Experimentally, TiSi (Pnma) has a formation enthalpy of -39.2 kcal/mol (298 K). Within PET-OMAD-S (machine-learned potential), B27 TiSi is found to have an energy of formation of -0.9 eV per atom.

orthorhombic SnZr2Sr2BaO9 [Cmmm, No. 65] was studied in PW91 (remark: doubtful: it includes the strain energy of another functional's geometry), where its energy of formation equals -3.0 eV per atom.

LaYTa2O8 [P2] was studied in SevenNet-l3i5 (machine-learned potential), where its energy of formation equals -3.2 eV per atom.

Within BLYP, monoclinic MoWTa2N4 [Cm, No. 8] (remark: doubtful: it includes the strain energy of another functional's geometry) is found to have an energy of formation of -0.6 eV per atom.